| Crystal | Functional | Remark | Result |
|---|---|---|---|
| Ru(CH2CHCHCH2)(CO)3* + O* -> Ru(CH2CHCHCH)(CO)3* + OH* on Ru (0001) | harmonic transition-state theory on rev-vdW-DF2 | this method missed its lab check on barriers; a much lower path may exist | 200 °C forward rate constant per site at unit coverages, log10(k/s⁻¹) -12.3; 300 °C forward rate constant per site at unit coverages, log10(k/s⁻¹) -7.7; 400 °C forward rate constant per site at unit coverages, log10(k/s⁻¹) -4.4; log10 of the reverse rate coefficient in s⁻¹ per surface site at 300 °C, for unit coverages of the reacting species -4.8 |
| Rh(CH2CHCH2)(CO)2* dissociation into Rh(CO)2* and CH2CHCH2* on Rh(211) | harmonic transition-state theory on rev-vdW-DF2 | this method missed its lab check on barriers; an earlier saddle may be higher | log10 of the rate constant of the forward reaction in s⁻¹ at 200 °C 12.7; log10 of the rate constant of the forward reaction in s⁻¹ at 300 °C 12.9; log10 of the rate constant of the forward reaction in s⁻¹ at 400 °C 12.9; log10 of the reverse rate coefficient in s⁻¹ per surface site at 300 °C, for unit coverages of the reacting species 9.0; log10 of the probability of reaction per surface impingement from the gas at 300 °C 0.0 |